Computed values

Q: What does ωB97M-V/SMD//B3LYP-D4 with no outer waters give for the [Mn(O₂)(H₂O)₄]⁺ cation in water (distorted octahedral, quintet, ligand bound by 2 O; ligand, in any protonation state: peroxide) (remark: spin-contaminated)?
A: The Wiberg bond order from Mn to the ligand's O is 0.55, the lowest Wiberg bond order from Mn to water is 0.14 and the highest Wiberg bond order from Mn to water is 0.19.